Computed values

| compound | space group | system | functional | result | measured |
|---|---|---|---|---|---|
| Hg2GeSe4 | P-42m | - | DD-RSH-CAM with spin-orbit coupling | calculated band gap 1.31 eV | Hg2GeSe4 (low-temperature tetragonal, I-4): band gap 1.17 eV |
| Ge4Te3S | R3m | temperature: 300, bands: hse06, doping: 19 | Boltzmann transport at a constant relaxation time (r2SCAN's bands fitted to HSE06's, with spin-orbit coupling) | Seebeck coefficient with 10¹⁹ electrons per cm³ at 300 K from the bands alone -218 μV/K; conductivity mass with 10¹⁹ electrons per cm³ at 300 K 0.30 mₑ; complexity factor with 10¹⁹ electrons per cm³ at 300 K 2.3; peak power factor with electrons at 300 K for 10 fs 4.8 μW/(cm K²); peak power factor with electrons at 300 K for 10 fs along the best axis 5.4 μW/(cm K²); ratio of the best axis's peak power factor with electrons at 300 K to the worst axis's at that doping 1.2 | - |